ScBr2I (space group C2/m, No. 12) by HSE06+D3 => cell parameter a 6.767 Å, unit-cell parameter b 12.26 Å, unit cell dimension c 6.966 Å, theoretical density 3.958 g/cm³, average nearest-neighbor distance 2.708 Å, cell angle beta (conventional cell) 105.6 °
CoAu3Al6 (space group P3m1), (11-20) surface, 8.5 Å film by r2SCAN meta-GGA => mean density of states in a window of roughly ±0.2 eV centred on EF 0.289 states/eV per atom
FePd2Ni (space group P2/m) by DFT-LDA => mean density of states in a window of roughly ±0.4 eV centred on EF 1.032 states/eV per atom, spin polarization near EF -60.49 %, largest local magnetic moment (spin contribution) 2.948 μB
ZrCr6P4 (space group P-6m2, No. 187) by SevenNet-l3i5 (machine-learned potential) => heat of formation -0.63 eV/atom